DFT results

According to DFT (r2SCAN), CsIrO2 in P-3m1 has a computed band gap of 1.5 eV.